DFT results

formula & symmetry & theory & result \\
\hline
Pd2AuIn2 & P4/mbm & DFT-r2SCAN & average QTAIM atomic volume of Pd 18.0 Å3; average QTAIM atomic volume of Au 22.3 Å3; average QTAIM atomic volume of In 16.4 Å3 \\
Dy2CdGe2 & P4/mbm & DFT-r2SCAN & absorptive part of the interband relative permittivity at 0.5 eV 24; absorptive part of the interband relative permittivity at 0.75 eV 20; absorptive part of the interband relative permittivity at 1 eV 18; absorptive part of the interband relative permittivity at 1.25 eV 19; absorptive part of the interband relative permittivity at 1.5 eV 20; absorptive part of the interband relative permittivity at 2 eV 19 \\
Pt3RuCa2Si4 & #115 & DFT-r2SCAN & N(E_F) with SOC 0.40 per eV per atom; cohesion energy calculated with SO coupling 5.42 eV atom⁻¹ \\
FeRhPt4 & P-1 & DFT-r2SCAN & V/N 14.8 Å3/atom \\